Simulation summary

intermetallic Sc3NbNi8 (R3m, No. 160) / r2SCAN meta-GGA / spectral width of the hyperbolic regime 0.00 eV / average interband ε₂ between 800 and 2500 nm 62
intermetallic Hf5Ga (Cmmm, No. 65) / r2SCAN meta-GGA / spectral width of the hyperbolic regime 0.00 eV / average interband ε₂ between 800 and 2500 nm 47